Calculated properties

Formula & Space group & System & Method & Remark & Surface energy [J/m²] \\
\hline
(112)-oriented orthorhombic Rh2ScSi surface & Cmcm, no. 63 & - & r2SCAN & - & 1.82 \\
HfZr5C4 & C2/m & (001) surface & r2SCAN & - & 1.96 \\
Pr2HgSi2 & P4/mbm & (211) surface & r2SCAN & - & 1.00 \\
(101)-oriented tetragonal Ga2S4Zn surface & P-42m, no. 111 & - & r2SCAN & may be polar & 0.75 \\
(100)-oriented triclinic MgNa6O24P4Si2Ti3 surface & P1, no. 1 & - & r2SCAN+rVV10 & perhaps lowered by a distortion & 1.18 \\
(001)-oriented CrB-type AlHf surface & Cmcm, no. 63 & - & r2SCAN & - & 1.92 \\
(10-11)-oriented hexagonal PSr surface & P-62m, no. 189 & - & r2SCAN & may be polar & 0.82 \\
(0001)-oriented trigonal Al2Cu4Ti3 surface & P-3m1, no. 164 & - & r2SCAN & - & 2.00 \\
(100)-oriented cubic B3Ca5N6 surface & Im-3m, no. 229 & - & r2SCAN & - & 0.60 \\
(111)-oriented monoclinic AlCuO8S2 surface & C2/m, no. 12 & - & r2SCAN & - & 0.46 \\
Mg2TeSe & R3m & (01-18) surface & r2SCAN+rVV10 & - & 0.51 \\
(101)-oriented tetragonal Fe4Ni5 surface & P4/mmm, no. 123 & - & r2SCAN & - & 2.68 \\